Task: estimate the DFT-r2SCAN result for the (210) facet of ordered Cd₀.₅Zn₀.₅Se (P4̄m2, #115).
Answer: specific surface energy 0.49 J/m^2

Q: What does r2SCAN+U+rVV10 give for the (100) facet of BiNiO₄ (I4₁md, #109)?
A: The specific surface energy is 0.94 J/m^2.

Q: What does DFT-r2SCAN give for the (130) surface of Hf3NiC (Cmcm) (no spin)?
A: The specific surface energy is 2.06 J/m^2.

Q: What does DFT-r2SCAN give for the (111) facet of Ag₂CuSbO₄ (P1, #1)?
A: The specific surface energy is 0.36 J/m^2.